formula & space group & system & theory & remark & ε$_s$ & experimental value \\
\hline
LaMg$_2$Te$_3$F & P$\bar{6}$m2 & (0001) biaxial strain, ε = +2.4% & GGA-PBEsol & doubtful & 22 & - \\
HfGe2TiO8 & C2/m & - & GGA-PBEsol & - & 32 & - \\
K$_3$ClI$_2$ & P$\bar{3}$m1 & (11$\bar{2}$0) biaxial strain, ε = -2.4% & GGA-PBEsol & - & 5 & - \\
GaLiSiO$_4$ & C2/m & pressure: 8 GPa & GGA-PBEsol & - & 10 & - \\
V$_2$NbTaO$_{10}$ & Pm & (100) biaxial strain, ε = -2.4% & r²SCAN & - & 19 & - \\
hexagonal La2O3 & P-3m1 & +1% uniaxial strain along [0001] & GGA-PBE & - & 31 & unstrained La2O3 (hexagonal, P-3m1): static permittivity 30 \\
ScInGaN3 & Imm2 & -2.4% biaxial strain in the (001) plane & GGA-PBEsol & - & 12 & - \\
CeO$_2$ (cerium dioxide) & I4$_1$/amd & - & r²SCAN & - & 22 & CeO2 (cubic, Fm-3m): static permittivity 26 \\
NaI (sodium iodide) & Fm$\bar{3}$m & - & GGA-PBEsol & - & 7 & static permittivity 7.28 (NaCl type) \\
zinc-blende boron antimonide & - & - & DFT-LDA & - & 12 & - \\
ordered Hf$_{0.5}$Zr$_{0.5}$O$_2$ & P$\bar{4}$2$_1$m & - & GGA-PBEsol & - & 31 & Hf0.5Zr0.5O2 (alloy, Pca21): static permittivity 33.66 (at 100 kHz, 12 nm ALD ferroelectric film between TiN electrodes, annealed at 500 °C, from butterfly-shaped voltage sweep, capacitance-voltage) \\
B3 magnesium telluride & - & - & DFT-LDA & - & 8 & MgTe (β, wurtzite, P63mc): static permittivity 6.1 \\